DFT results

At the transition-state theory on r2SCAN+rVV10 (no better than guessing on published processes) level, the initial uptake of bis(ethylcyclopentadienyl)ruthenium after the inhibitor (dimethylamino)trimethylsilane (100 Pa; a layer with a one-molecule gap in each cell wherever it stays, which leaves SiOCH with none) on clean Cu(111) vs. SiOCH modelled as methylated a-SiO2 with 2.8 Si-CH3/nm² and 1.4 OH/nm² (p_precursor = 10 Pa) (remark: this method missed its lab check on sticking probabilities; first steps on ideal surfaces, not a film's selectivity; one patch of a glass that a learned potential made; the limits are for a further step that takes 1 s or no time; the slab may have a lower form; this approach missed its lab check on selectivity; uptake on Cu(111) may be too high; uptake on SiOCH may be too high) shows a lower limit of log10 of the uptake rate on Cu(111) over that on SiOCH (150 °C) of 16.4 and a upper limit of log10 of the uptake rate on Cu(111) over that on SiOCH (150 °C) of 22.8.